First-principles data

A surface Hf atom (bonded to 6 O, and to O of the adsorbate; 1.8 Å below the adsorbate-free surface's top heavy atom; one of 2 alike) beside reacted hexafluoroacetylacetone (enol) (split into C5HF6O2 (on Hf) and H (on O)) on hydroxylated monoclinic HfO2(-111), with 2.3 terminal OH and 2.3 bridging OH per nm² (coverage 0.76 per nm²) was studied in PBEsol ΔSCF on r2SCAN+rVV10 geometries (remark: its lab check passed, but had no case like this; its calibration, in a metal, may not carry over; other products may be lower; less sure for a transition metal in a compound), where its BE(Hf 4f7/2) relative to E_vac of the surface prior to adsorption (single-line experimental calibration) equals 21.11 eV.